Calculations on the Ge-Ge bond scission of the Ge model cluster GeH(GeH3)(OH)-GeH3 by H3O⁺-mediated acid hydrolysis in water (3 more waters included explicitly, 1 mol dm⁻³ etchant, proceeds directly with no adduct) with ωB97M-V/C-PCM//B3LYP-D4 (remark: this method missed its lab check; probably too high, as the hydronium must stay beside the bond; ωB97M-V's barriers for Ge and SiGe are far above those from measured etch rates) yield a largest free energy barrier at 25 °C measured from the reactants or any preceding minimum of 188.2 kJ mol⁻¹ and a log10 of the pseudo-first-order Eyring rate constant per bond in s⁻¹ at 25 °C and 1 mol/L etchant of -20.2.

With r2SCAN+rVV10 on rev-vdW-DF2 geometries, we obtain for an ordered monolayer of the carboxylic acid C12H25NO2 (R-COOH → RCOO* + H*, R = 11-aminoundecyl, H* on a surface anion) on bare rutile SnO2(110) (remark: not checked against measurements; sensitive to the slab's thickness; a small difference, which magnifies errors; at one density or more, not every molecule is bonded to the surface; at one density or more, protons moved, so the layer isn't quite the equation's product) a grafting energy per additional molecule between grafting densities of 3.11 and 4.66 nm⁻² (negative = favourable) of -2.0 eV.

With r2SCAN+rVV10, we obtain for the etch step (*Ge)GeF3 + Br2(g) → *GeBr + GeBrF3(g) (Br2 breaking the last Ge-Ge back bond; once the site has reacted with 2 F2) on Ge(111) covered by 1 ML F (one per top Ge atom) (in-plane supercell area: 1.25 nm2) (remark: not checked against measurements; an adsorbed atom starts beneath the surface) an adsorption energy before reaction (negative if bound) of -0.36 eV and a ΔE (separated reactants → separated products) of -1.70 eV.

Calculations on interstitial W in α-Al2O3 (space group R-3c) (net spin 1 μB at charge +3 and 2 μB at charge +2, in a metastable form at charge +3) with hybrid DFT (HSE06) (remark: one charge is never the lowest (negative U); the same atoms are lower as another defect; from an extrapolated curve; such barriers missed their lab check, and real ones can be far lower) yield an Eb,p (classical, CC diagram, q = +2 before capture) of 0.96 eV.

With PBE0-D3(BJ)//ωB97X-D3(BJ), we obtain for the isolated-molecule dissociation SeH(hmds) → SeH + hmds (hmds: bis(trimethylsilyl)amido) (remark: not checked against measurements) a BDE(0 K) of 2.51 eV.

With hybrid DFT (HSE06), we obtain for Al(Zr)-Ta(Zr) in baddeleyite (ZrO2) (charge -1, spin 1/2, about C1 symmetry, nucleus: Zr with 7 O at 2.04 to 2.28 Å, 3.4 Å from the atom with the most spin) (remark: hardly checked against measurements for such a metal; the isotropic part is numerically unsure by about 3 MHz; the isotropic part lacks core polarization) a ⁹¹Zr Fermi contact term A_iso of -13.7 MHz.

Calculations on the reaction Se-Se + HBr → Se-Br + H-Se of one molecule with one Se-Se bond in a-GeSe2 (bond length 2.34 Å at one typical site, Se under attack bonded to 1 Se and 1 Ge, leaving Se to 1 Se and 1 Ge, inclined 102° to the bond) with PBE0-D3(BJ) on r2SCAN+rVV10 geometries (remark: the same calculation in r2SCAN+rVV10 missed its lab check on reaction energies; a learned potential made the glass; the attacked bond doesn't fully break) yield a reaction energy relative to the gas-phase molecule and the pristine glass (negative = exothermic) of 0.32 eV.

With DFT (r2SCAN), we obtain for an O atom (bonded to 4 Zn; 2.57 Å from the defect) at an O vacancy holding two H (charge 0; as two H on metals; the missing O was bonded to 4 Zn; nearest metals Zn at 2.0 Å, Zn at 2.1 Å, Zn at 2.4 Å, Zn at 2.8 Å and Zn at 2.9 Å) in a-GaZnO (Ga:Zn = 1:5) (remark: such values missed their lab check; a learned potential made the glass; includes a lasting rearrangement of the glass) a nuclear quadrupole coupling constant C_Q of ¹⁷O of 2.34 MHz and a quadrupolar asymmetry parameter ηQ of 0.76.

With PBEsol ΔSCF on r2SCAN geometries, we obtain for Be(Al)-O(N) in wurtzite AlN (space group No. 186) (charge 0, atom: Be with 3 N at 1.72 Å, part of the defect) (remark: such values missed their lab check, which had only other elements) a Be 1s core-level binding energy shift relative to substitutional Be on the Al site in charge state -1 of 0.87 eV.

Calculations on Si(Hf)-Zr(Hf) in HfO2 (space group No. 29) (charge +1, spin 1/2, about C1 symmetry, nucleus: O with 1 Si at 1.87 Å and 2 Hf at 2.10 to 2.23 Å, 2.22 Å from the atom with the most spin) with r2SCAN on HSE06 geometries (remark: the electron may be partly the host's own) yield a CQ(¹⁷O) of -3.36 MHz and a site spin magnetisation (Voronoi-cell integration) of 0.276 electrons.

With DFT (PBEsol), we obtain for rutile-structured TiO2 with Ti-site co-substitution of 2 Sc and 1 Mo per 16-f.u. supercell (lowest-energy config. found, stress = 0, SG Cm, ideal rutile axes, a ≤ b) (remark: not checked against measurements; the rutile cell can't hold a distortion that may lower it; functionals give different space groups; the cell is polar, so this may be a frozen ferroelectric's response; undoped rutile TiO2 comes out much too soft; includes local shifts around the defects) an ionic polarisation using formal charges of 4.0 μC cm⁻².

With LAK on r2SCAN geometries, we obtain for an O atom (bonded to 4 Zn; 2.77 Å from the defect) at an O vacancy with one H 2.9 Å away (charge -1; as H on metal; the missing O was bonded to 1 Ga and 3 Zn; the metals nearest to the vacant site are Zn at 1.7 Å, Ga at 1.7 Å, Zn at 1.7 Å, Zn at 2.6 Å and Zn at 2.9 Å) in amorphous indium gallium zinc oxide with an atomic ratio of In:Ga:Zn = 1:3:6 (remark: such values missed their lab check; a learned potential made the glass; metals trap two of the electrons, and in HSE06 such forms are almost never as stable as charge +1) a nuclear quadrupole coupling constant C_Q of ¹⁷O of -2.61 MHz.

Calculations on an O atom (neighbours Ga at 1.87 Å (which has 4 O), Ga at 1.88 Å (4 O), Ga at 1.89 Å (3 O); 3.6 Å from the defect) at an O vacancy holding one H (charge 0; as H on metal; the missing O was bonded to 3 Ga; nearest metals Ga at 1.9 Å, Ga at 2.1 Å, Ga at 2.3 Å, Ga at 3.1 Å and Ga at 3.1 Å) in amorphous Ga2O3 with LAK on r2SCAN geometries (remark: not checked against measurements; a learned potential made the glass; this form is never the stable one in HSE06) yield a ¹⁷O isotropic hyperfine coupling constant of -99.0 MHz, a principal ¹⁷O hyperfine coupling constant of smallest magnitude of -90.0 MHz, a principal ¹⁷O hyperfine coupling constant of intermediate magnitude of -91.0 MHz and a ¹⁷O hyperfine principal value (largest in magnitude) of -117 MHz.

With r2SCAN+rVV10, we obtain for the etch step (*N)2SiF2 + CH3F(g) → (*N)SiF3 + *N(CH3) (CH3F breaking the Si-N back bond; once the site has reacted with 1 HF; the site also has a dative bond to *NH2) on (0001) surface of β-Si3N4 terminated by F (6.0 nm⁻²) and NH (6.0 nm⁻²) (lateral cell size: 1.50 nm²) (remark: not checked against measurements; other bonds change too) a reaction energy from separated reactants to product at the most favorable site found of -0.27 eV.

Calculations on B(Si)-S(O) in α-quartz SiO2 (space group No. 154) (charge 0, spin 1/2, about C1 symmetry, nucleus: O with 2 Si at 1.61 to 1.62 Å, 2.93 Å from the atom with the most spin) with r2SCAN on HSE06 geometries (remark: in a test radical the isotropic part was over 25% off the all-electron value) yield an isotropic ¹⁷O HFCC of -9.92 MHz and a ¹⁷O anisotropic HFCC A_aniso (A∥ = A_iso + 2A_aniso) of -5.82 MHz.

With hybrid DFT (HSE06), we obtain for an O vacancy in amorphous In-Ga-Zn oxide (In:Ga:Zn = 2:3:1) (mean over 3 sites with 2 In + 2 Ga around the O site) (remark: a learned potential made the glass; not checked against measurements) an Em,min for one vacancy hop, q = +2 of 0.76 eV.

With DFT (r2SCAN), we obtain for an O atom (bonded to 1 In and 2 Ga; 2.83 Å from the defect) at interstitial H (charge +1; as a hydroxyl; nearest metals Ga at 2.2 Å, Ga at 2.5 Å, In at 2.6 Å, Ga at 2.8 Å and Ga at 3.0 Å) in amorphous In-Ga oxide (In:Ga = 1:5) (remark: such values missed their lab check; a learned potential made the glass) a nuclear quadrupole coupling constant C_Q of ¹⁷O of 5.49 MHz and a quadrupolar asymmetry parameter ηQ of 0.41.

With harmonic transition-state theory on RPBE//rev-vdW-DF2, we obtain for the reaction HCOOH* → CHOH* + O* on Rh(211) precovered with 1.7 (Cp) per nm² (1.78 nm² cell) (remark: the barrier may be too high, as the path starts above the reactants' lowest state; the search may have missed a lower arrangement of the layer) a log₁₀ of the forward rate constant kf (s⁻¹) at 200 °C of -3.1, a log₁₀ of the forward rate constant kf (s⁻¹) at 300 °C of -0.5, a log₁₀ of the forward rate constant kf (s⁻¹) at 400 °C of 1.4 and a 300 °C reverse rate constant per site at unit coverages, log10(k/s⁻¹) of -2.6.

With DFT (r2SCAN), we obtain for P on N's site next to interstitial Ga in wurtzite GaN (space group P63mc) (in its lowest form at each charge) (remark: not checked against measurements) an algebraically smallest eigenvalue of Pij, the elastic dipole tensor, in the +1 charge state with EF at the valence-band edge (positive if the crystal expands) of 29.0 eV, an intermediate principal component of the defect elastic dipole in charge state +1, Fermi energy at the valence-band maximum, positive for a defect that expands the host of 38.5 eV and an elastic dipole tensor, max. principal value (q = +1, EF at VBM, > 0 for expansion) of 53.7 eV.

With hybrid DFT (HSE06), we obtain for Ti(i) in ordered Ga0.5Al0.5Sb (space group No. 115) (alloy with an ordered atomic arrangement) (remark: a lower state may be missing; a charge may not be stable; a further charge may be stable; this method missed its lab check) a most positive stable charge of 2 e.

Calculations on the O-site Cl dopant in low-density a-InGaZnO4 (5.24 g/cc) (avg. over sites) with HSE06 (relaxed in HSE06) (remark: a learned potential made the glass; not checked against measurements; only 4 of 8 sites gave a value; a lower hop is often missed; one hop doesn't show how mobile it is; the sites that gave a value needn't be typical) yield a lowest Cl hopping barrier, q = +1 of 1.49 eV.

Calculations on the surface step MoF5* + Si* → MoF4* + SiF* on the Si-terminated tetragonal MoSi2(112) surface carrying 16.9 preadsorbed Si per nm² (periodic surface cell of 1.24 square nanometres) with RPBE//rev-vdW-DF2 (remark: the surface itself rearranges; the layer rearranges into a lower form than its reference; an adsorbed state may be short-lived; a ligand has nearly left the adsorbed molecule; the layer has a lower arrangement that the search missed) yield an Ea relative to separately adsorbed reactants of 0.57 eV.

Calculations on the gas-phase dissociative ionization e⁻ + GaCl(NMe2) → GaCl + NMe2⁺ (rearranged) + 2 e⁻ with ωB97M-V//ωB97X-D3(BJ) (remark: not checked against measurements) yield a thermochemical threshold at 0 K of 6.49 eV.

Calculations on a Si vacancy close to the SiO2/strained Si0.5Ge0.5(001) interface (in-plane lattice constant of Si) (0.9 Å into the Si0.5Ge0.5 from interface 1, at a site bonded to 1 Ge + 2 O + 1 Si) with hybrid DFT (HSE06) (remark: one site in one model; the defect moves or rebonds away from this site; not converged with the cell's size; this method missed its lab check) yield a defect transition level (0/-1) above EV of Si0.5Ge0.5 of 0.62 eV, an Ec − E(0/-1), Si0.5Ge0.5 of 0.12 eV, a defect level (0/-1) above EV of a-SiO2 of 4.61 eV and a thermodynamic transition level (0/-1), energy below the conduction band minimum of amorphous SiO2 of 2.86 eV.

With DFT (r2SCAN), we obtain for an O atom (bonded to 2 In, 1 Ga and 1 Zn; 3.38 Å from the defect) at interstitial H (charge -1; as a hydroxyl; nearest metals Zn at 2.6 Å, In at 2.8 Å, Ga at 2.8 Å, In at 2.8 Å and Zn at 2.9 Å) in amorphous indium gallium zinc oxide with an atomic ratio of In:Ga:Zn = 3:1:2 (remark: not checked against measurements; a learned potential made the glass; it may ionize in a larger cell; metals trap two of the electrons, and in HSE06 such forms are almost never as stable as charge +1; without the cell's charged background, about 0.2 eV higher per unit of positive charge; with the core hole its sign may differ) an O 1s binding energy shift without final-state effects, relative to the O average in the defect-free film of 0.25 eV and an O 1s binding energy shift in the initial-state approximation, relative to the same atom without the defect of 0.12 eV.

Calculations on one N2 molecule in amorphous Al3O3N (at one cell's lowest site, centred 2.53 Å from the nearest atom of the undisturbed glass, closest contact N to O 2.59 Å, at rest) with r2SCAN+rVV10 (remark: a learned potential made the glass; bonds of the glass change; for the intact gas, which may also react with the glass) yield a highest harmonic frequency from the guest-only partial Hessian of 2460 cm^-1, a 2nd highest harmonic frequency of the guest (host atoms fixed) of 280 cm^-1, a 3rd highest guest harmonic frequency in the frozen-host approximation of 260 cm^-1, a 4th highest harmonic frequency from the guest-only partial Hessian of 220 cm^-1, a 5th highest harmonic frequency from the guest-only partial Hessian of 180 cm^-1 and a 6th highest harmonic frequency from the guest-only partial Hessian of 100 cm^-1.

Calculations on cleavage of the Si–O bond in Si(CH3)F2-OSiH3, a molecular model of low-k organosilicate glass, by aqueous HF (with 3 extra explicit water molecules and 1 M etchant, via an associative route) with ωB97M-V/SMD//B3LYP-D4 (remark: this method missed its lab check) yield a largest free energy barrier at 25 °C measured from the reactants or any preceding minimum of 52.0 kJ mol⁻¹, a log10 of the pseudo-first-order Eyring rate constant per bond in s⁻¹ at 25 °C and 1 mol/L etchant of 3.7 and a log_10 of the per-bond second-order Eyring rate constant (M⁻¹ s⁻¹) at 25 °C in the dilute limit of 3.7.

Calculations on an In atom (bonded to 5 O at 2.08 to 2.17 Å; 5.2 Å from the defect's centre; 1.2 Å into the amorphous InGaZnO4 from the interface) at an O vacancy with added H (charge +3; 2.4 Å into the amorphous InGaZnO4 from the interface) in a stack of model 2 of the amorphous SiO2/amorphous InGaZnO4 heterostructure with PBEsol ΔSCF on HSE06 geometries (remark: atoms' shifts narrowly missed their lab check; one small model of the interface; includes a wider rearrangement of the stack; an unsure alignment; atoms move off their sites; the passivant doesn't stay bonded at the defect) yield an In 3d BE shift (reference: mean peak position inside the amorphous InGaZnO4, defect absent) of 0.43 eV, an In 3d binding energy shift due to initial-state effects, relative to the line averaged over the interior of the amorphous InGaZnO4 before the defect is introduced of 0.25 eV and a ΔBE(In 3d), final-state component, w.r.t. avg. BE inside defect-free a-InGaZnO4 of 0.18 eV.

Calculations on C(O) in A-La2O3 (spin-polarized, total moment 0 μB at charge state +4 and 1 μB at charge state +3, not the lowest-energy structure but a metastable one at charge state +4) with hybrid DFT (HSE06) (remark: one charge is never the lowest (negative U)) yield a charge-state transition level (4+/3+) referenced to the VBM of 2.70 eV and a charge-state transition level (4+/3+) under the CBM of 2.53 eV.

Calculations on Cu randomly substituted for Al in Al (space group No. 225) (12.0 defects per 100 lattice sites, static lattice, directionally averaged) with LDA + Kubo-Greenwood on PBEsol geometries yield a ρ_res of 6.3 uOhm cm and a concentration-normalised residual resistivity of the defects of 0.52 μΩ cm per % of sites.

With PBE0-D3(BJ)/SMD//B3LYP-D4, we obtain for the In–O scission reaction between HCl and a water-solvated indium silicate cluster (In(OH)2(H2O)-OSi(OH)3) (1 M pre-complexed etchant, +3 explicit H2O, new metal-ligand bond forms first) (remark: this method missed its lab check; the metal has fewer neighbors than in many solids, so may react far more easily than its film; the metal may hold too few waters; ωB97M-V's barriers on metals are below measured ones; forms with a further bridge, which can be much lower, were left out) a largest free energy barrier at 25 °C measured from the reactants or any preceding minimum of 23.8 kJ mol⁻¹ and a common logarithm of the transition-state theory (TST) rate per bond per second with 1 molar pre-associated etchant at 25 °C of 8.6.

Calculations on Si–O bond cleavage in SiF3-OTi(OH)3 (titanium silicate cluster model) by H3PO4 in aqueous solution (with 3 extra explicit water molecules and 1 M etchant, via an associative route) with LC-ωPBE-D3(BJ)/SMD//B3LYP-D4 (remark: this method missed its lab check; the vibrations don't confirm a saddle; the metal has fewer neighbors than in many solids, so may react far more easily than its film; the metal may hold too few waters; forms with a further bridge, which can be much lower, were left out) yield a largest free energy barrier at 25 °C measured from the reactants or any preceding minimum of 52.2 kJ mol⁻¹ and a log10 of the pseudo-first-order Eyring rate constant per bond in s⁻¹ at 25 °C and 1 mol/L etchant of 3.7.